First-principles data

We ran r2SCAN+rVV10 on rubidium silver protactinium selenide (Rb2Ag2PaSe4) (C2/m) and found that its electron effective mass along a direction 6° from [001] is 3.1 m₀, its electron effective mass along b is 3.6 m₀ and its CB effective mass m_e* at 6° from the a* direction is 21 m₀.